Sc₄GeO₈ (space group C2/m) | MACE-MPA-0+D3(BJ) (machine-learned potential) | formation energy: -3.24 eV/atom
ZrV2Ru3 (space group P4/mmm) | r2SCAN+SOC | formation energy: -0.40 eV/atom
CdMnP (space group P4/nmm) | SOGGA | formation energy: -0.24 eV/atom
TiVW2N2 (space group Imm2) | HSE06 | formation energy: -0.66 eV/atom
Zr₂V₂W₃ (space group R3̄m) | SevenNet-0 (machine-learned potential) | formation energy: 0.04 eV/atom
VPd2Zn (space group P4/mmm) | RPA@r2SCAN | formation energy: -0.43 eV/atom
Mg5HgS2Te4 (space group P3m1) | r2SCAN | formation energy: -1.06 eV/atom
wolframite-type InVO₄ | HSE06 | formation energy: -2.07 eV/atom
Hf2Ga (space group I4/mcm) | HSE06 (remark: doubtful: it includes the strain energy of another functional's geometry) | formation energy: -0.45 eV/atom
LiSc₂BiO₆ (space group R3) | RPA@r2SCAN | formation energy: -2.55 eV/atom
GaAlBAs₃ (space group P3m1) | r2SCAN | formation energy: -0.20 eV/atom
ScSbO₄ (space group I4₁/a) | r2SCAN+D3(BJ) | formation energy: -2.51 eV/atom